crystal & case & method & remark & quadrupole coupling C_Q of ¹⁷O [MHz] & field-gradient asymmetry η \\
\hline
amorphous InGaZnO4 of low density (5.24 g/cm³) & O atom (neighbours Ga at 1.80 Å (which has 3 O), Zn at 1.94 Å (4 O), Zn at 1.95 Å (4 O); 2.91 Å from the defect) at an O vacancy holding one H (charge +1; as H on metal; the missing O was bonded to 2 Ga and 1 Zn; nearest metals Ga at 1.7 Å, Ga at 1.8 Å, Zn at 3.4 Å, Ga at 3.9 Å and In at 3.9 Å) & HSE06 on r2SCAN geometries & such values missed their lab check; a learned potential made the glass & -5.13 & 0.78 \\